crystal & case & theory & remark & result \\
\hline
V_O near the a-SiO$_{2}$/a-InGaZnO$_{4}$ interface & 1.5 Å deep in the a-SiO$_{2}$ layer measured from interface 2, bonded to 2 Si & hybrid DFT (HSE06) & one site in one model; the carrier is trapped on other atoms nearby & net magnetic moment (spin only) in charge state 0 0.00 μ_B; shortest Si-Si distance across the vacancy in charge state 0 4.17 Å \\
C-for-Si substitution in the near-interface region of the SiO$_{2}$/4H-SiC(1-100) stack & on the 4H-SiC side, 5.5 Å from interface 1, site with 4 C nearest neighbors & hybrid DFT (HSE06) & one site in one model & net magnetic moment (spin only) in charge state 0 0.00 μ_B; shortest interatomic distance from the C atom to a bonded neighbor, C, charge state 0 1.648 Å; Q(C) from IAO analysis, charge state 0 0.09 e \\
O vacancy near the Si(001)/SiO$_{2}$ boundary (model no. 2) & 0.2 Å deep in the a-SiO$_{2}$ layer measured from interface 1, bonded to 2 Si & hybrid DFT (HSE06) & one site in one model & net magnetic moment (spin only) in charge state +1 1 μ_B; shortest Si-Si distance across the vacancy in charge state +1 4.52 Å; highest Hirshfeld atomic spin density, on Si, q = +1 0.57 μ_B \\
oxygen interstitial close to the amorphous Al$_{2}$O$_{3}$/amorphous InGaZnO$_{4}$ interface & 2.3 Å into the amorphous Al2O3 from interface 1, bonded to 1 Al + 1 In + 1 O at charge +1, bonded to 2 Al + 1 In at charge -2 & hybrid DFT (HSE06) & one site in one model & net magnetic moment (spin only) in charge state 0 0.00 μ_B; shortest interatomic distance from the O atom to a bonded neighbor, O, charge state 0 1.489 Å; Q(O) from IAO analysis, charge state 0 -0.45 e \\